Task: estimate the DFT-HSE06 result for O interstitial near the amorphous Al<sub>2</sub>O<sub>3</sub>/amorphous SiO<sub>2</sub> interface (host: amorphous SiO<sub>2</sub>, depth from interface 2: 0.7 Å, coordination at charge +1: 1 Al + 1 Si, at charge -2: 1 Al + 1 Si) (remark: one site in one model; shallow levels aren't counted; the defect moves or rebonds away from this site; its depth differs with its charge).
Answer: thermodynamically stable charge state with E<sub>F</sub> at the valence band maximum of amorphous Al<sub>2</sub>O<sub>3</sub> 1 e and defect charge state with the Fermi level at the conduction band edge of amorphous Al<sub>2</sub>O<sub>3</sub> -2 e